DFT results

Compound; Space group; System; Method; Remark; Reduction of the lattice thermal conductivity at 300 K [%]; Added thermal resistivity at 300 K [m K/kW]
3C-silicon carbide; F4̄3m, cubic; Ni_C defect, neutral, 1e20 defects/cm³; PBEsol (partly with r2SCAN force constants) + T-matrix and Boltzmann transport; "the same calculation in r2SCAN missed its lab check; may not be converged in the phonon mesh; from a small supercell, whose images affect the defect strongly; the force constants are rough"; 76; 6.6